Computed values

* C14 Laves phase Li₂Ca (No. 194): DFT-r2SCAN width of the photon-energy range with hyperbolic dispersion 0.00 eV, average interband ε₂ between 800 and 2500 nm 7.7
* TlCuBr₅ (No. 15): r2SCAN+rVV10 electron effective mass m* 0.47 m_e